DFT results

* cubic FeGaIrPd (space group F-43m, cubic): SevenNet-0 (machine-learned potential) atomic volume 14.2 A^3/atom
* monoclinic Nb3SSe7Ti (space group Pm, monoclinic): HSE06+D3(BJ) (remark: doubtful: a missing or small moment may come from starting with too little spin, or none) net magnetic moment μ 0.08 μB/atom
* rhombohedral Cs3F6Rh (space group R-3, rhombohedral): HSE06 atomic volume 21.7 A^3/atom
* ordered AlTe0.5Se0.5, 2D sheet: evGW0@r²SCAN calculated E_gap 3.33 eV
* Ba2BiBr (space group R-3m): PBEsol+D3(BJ) (remark: doubtful: it relaxed to a cell whose proportions differ from the given one's by over 8%) elastic stiffness c33 20.52 GPa, elastic stiffness c44 30.18 GPa, isotropic Poisson ratio (VRH) 0.265, longitudinal wave speed c_L in a polycrystal 2.633 km s⁻¹, polycrystalline shear wave velocity 1.489 km s⁻¹, Debye temperature from elastic constants 146.7 K
* monoclinic PdPt5 (space group C2/m, monoclinic), at p = 2.5 GPa: MACE-MPA-0 (machine-learned potential) atomic volume 15.5 A^3/atom
* tetragonal Co3Fe4Ni (space group I4/mmm, tetragonal): MACE-MPA-0 (machine-learned potential) G_H 87.50 GPa, polycrystalline Young's modulus (Hill) 228.5 GPa, elastic stiffness c11 351.9 GPa, elastic stiffness c12 71.90 GPa, elastic stiffness c13 166.6 GPa, elastic stiffness c33 250.3 GPa
* hexagonal Mo2Ti (space group P63/mmc, hexagonal): HSE06 atomic volume 16.5 A^3/atom